Calculated properties

r²SCAN+D3(BJ) gives R-diniobium pentoxide (shear strain of +5.4% between the [010] and [001] directions) an average electronic part of the relative permittivity of 4.720 and a long-wavelength index of refraction (isotropic average) of 2.173. In the lab, unstrained Nb2O5 (B, C2/c) shows a refractive index of 2.64 (at 632.8 nm).
r2SCAN gives distrontium stannate (Pbam, orthorhombic) an average electronic part of the relative permittivity of 3.684 and a long-wavelength index of refraction (isotropic average) of 1.919.
SG4 predicts that La2S2BrI (Pmm2) has an average electronic part of the relative permittivity of 4.531 and a long-wavelength index of refraction (isotropic average) of 2.129.
r2SCAN predicts that Sr₃Ca₅N₄F₄ (Cm, monoclinic) has an average electronic part of the relative permittivity of 4.106 and a long-wavelength index of refraction (isotropic average) of 2.026.
GAM gives Ca₂LaNbO₆ (R3, rhombohedral) (+2% (0001) biaxial strain) an average electronic part of the relative permittivity of 4.467, a long-wavelength index of refraction (isotropic average) of 2.114 and a refractive index difference ne − no of -0.074.
r²SCAN+D3(BJ)-ATM predicts that LuGaAl₂S₆ (R3m, rhombohedral) has an average electronic part of the relative permittivity of 5.278 and a long-wavelength index of refraction (isotropic average) of 2.297.
r²SCAN+D3(BJ)-ATM gives gold(III) phosphate (C2/c, monoclinic) an average electronic part of the relative permittivity of 3.926 and a long-wavelength index of refraction (isotropic average) of 1.982.
r²SCAN+D3(BJ) predicts that LaYTa₂O₈ (P2, monoclinic) (ε_biax = +2.4% in the (001) plane, all other strains zero) has an average electronic part of the relative permittivity of 4.273 and a long-wavelength index of refraction (isotropic average) of 2.067.
PBEsol predicts that Be₂CdHgTe₄ (I4̄, tetragonal) (remark: doubtful) has an average electronic part of the relative permittivity of 9.519 and a long-wavelength index of refraction (isotropic average) of 3.085.
PBEsol gives CsRbCd₂P₂ (P4mm, tetragonal) (remark: doubtful) an average electronic part of the relative permittivity of 8.970 and a long-wavelength index of refraction (isotropic average) of 2.995.
PBEsol predicts that Na₂HgGeSSe₃ (Cm, monoclinic) (remark: doubtful) has an average electronic part of the relative permittivity of 7.036 and a long-wavelength index of refraction (isotropic average) of 2.652.
PBEsol gives In₄SnO₈ (C2/m, monoclinic) (-1.6% uniaxial strain parallel to [001]) (remark: doubtful) an average electronic part of the relative permittivity of 4.600 and a long-wavelength index of refraction (isotropic average) of 2.145.